Calculated properties

With r2SCAN on HSE06 geometries, we obtain for a Si-for-Hf substitution complexed with a C-for-O substitution (Si(Hf)–C(O)) in monoclinic hafnium dioxide [P21/c, no. 14] (charge +3, spin 1/2, on the O site with 3 Hf at a mean 2.08 Å, about C1 symmetry, nucleus: C with 2 O at 1.33 to 1.38 Å, 1 Si at 1.84 Å and 1 Hf at 2.71 Å, part of the defect and with the most spin) a ∫(ρ↑ − ρ↓) dV over the atom's Voronoi cell of 0.565 electrons.
Calculations on a Cr-for-Si substitution (Cr(Si)) in beta-trisilicon tetranitride [P63/m, no. 176] (charge +1, spin 1/2, about Cs symmetry, nucleus: Si with 4 N at 1.72 to 1.76 Å, 3.11 Å from the atom with the most spin, mean of 2 alike) with r2SCAN on HSE06 geometries yield a ∫(ρ↑ − ρ↓) dV over the atom's Voronoi cell of 0.003 electrons.